Computed values

| Formula | Symmetry | Case | Functional | Result | experiment |
|---|---|---|---|---|---|
| AgCo4Sb12(3 1 0) surface | Im-3, No. 204 | spin polarisation off | r2SCAN | surface energy σ 0.87 J m-2 | - |
| Ta6Au5C4 | P-3m1 | - | r2SCAN | formation energy from the elements -0.44 eV/atom | - |
| CaO12Sn3Ti4 | R-3, No. 148 | - | HSE06 | calculated band gap Eg 2.78 eV | - |
| TiTaOs2 | Fm-3m | (110) surface | r2SCAN | workfunction 4.69 eV | - |
| Al3CuLu2(01-15) surface | R-3m, No. 166 | - | r2SCAN | surface energy σ 1.55 J m-2 | - |
| CaCs2O4Si | I-4, No. 82 | - | r2SCAN | volume per atom 19.5 Å3/atom | - |
| ordered In1.5Ga0.5Se2S | I4_1/amd, No. 141 | - | r²SCAN+rVV10 | net magnetic moment μ 0.00 μB/atom | - |
| ClLaMgO5SmY | P2_1/c, No. 14 | - | r2SCAN | volume per atom 15.1 Å3/atom | - |
| VS | P42/mcm | - | r²SCAN+rVV10 | formation energy from the elements -1.19 eV/atom | VS (phase not stated): formation enthalpy = -45 kcal/mol (298 K) |
| ReTa3 | Immm, No. 71 | - | PBEsol | volume per atom 16.7 Å3/atom | - |
| K2LiTe | R3m, No. 160 | - | r²SCAN+rVV10 | volume per atom 43.0 Å3/atom | - |
| SnV2O7 | P21 | - | r2SCAN | bulk modulus 41 GPa | - |